rev-vdW-DF2 predicts that gaseous MgC10H23N, the monomer of Mg2(NiPr2)2(tBu)2 (from the solid, SG P21/c, 4 formula units in the primitive cell) has a total dipole moment of 1.10 D.
ωB97X-D3(BJ) gives gaseous TaCl2I3 a permanent dipole moment of 0.02 D.
ωB97X-D3(BJ) gives gaseous NbH3(CH3)Cp a permanent dipole moment of 2.93 D.
ωB97X-D3(BJ) predicts that gaseous SiH2(OCH3)2 has a permanent dipole moment of 1.22 D.
ωB97X-D3(BJ) gives gaseous Sc(MeCp)2(CH3) a permanent dipole moment of 1.04 D.
rev-vdW-DF2 gives gaseous Mn2(C9H20N3)2(hmds)2 (C9H20N3 has SMILES CCN(CC)C(=[N-])N(CC)CC) (from the solid, SG P-1, 2 formula units in the primitive cell) (remark: the crystal's bond lengths may be wrong, to judge by measurements) a total dipole moment of 0.75 D, a ⟨Mn–N⟩ of 1.977 angstrom and a mean d(Mn···Mn), bridged of 2.648 angstrom.
rev-vdW-DF2 gives gaseous Co(C12H15Si)(cod) (C12H15Si has SMILES C[Si](C)(C)[c-]1ccc2ccccc21) (from the crystal with space group Pbca, 8 formula units per primitive cell) a total dipole moment of 0.46 D and a ⟨Co–C⟩ of 2.072 angstrom.
ωB97X-D3(BJ) predicts that gaseous Ir(PF3)4 has a permanent dipole moment of 0.05 D.
ωB97X-D3(BJ) predicts that gaseous RhF(CO)2 has a permanent dipole moment of 3.15 D.
ωB97M-V without VV10//ωB97X-D3(BJ) predicts that gaseous LaCl2(OSiMe3) (name: dichloro(trimethylsiloxo)lanthanum) has a total dipole moment of 3.88 D.
ωB97X-D3(BJ) predicts that gaseous Y(CH3N(CH3)NH)Cl2 has a permanent dipole moment of 5.27 D.
rev-vdW-DF2 predicts that gaseous Sm(diglyme)(hfac)3 (from the solid, SG P21/c, 4 formula units in the primitive cell, crystallographic disorder modelled as ordered) has a total dipole moment of 9.31 D and a ⟨Sm–O⟩ of 2.461 angstrom.
ωB97X-D3(BJ) predicts that gaseous NbH4Cl has a permanent dipole moment of 0.90 D.
ωB97X-D3(BJ) predicts that gaseous TaH3(CH3O)Cp has a permanent dipole moment of 3.37 D.
ωB97X-D3(BJ) predicts that gaseous Mo(OH)BrCl4 has a permanent dipole moment of 1.65 D.
ωB97X-D3(BJ) gives gaseous Ni(SiClF2)(tmeda)Cl (tmeda: tetramethylethylenediamine) a permanent dipole moment of 11.33 D.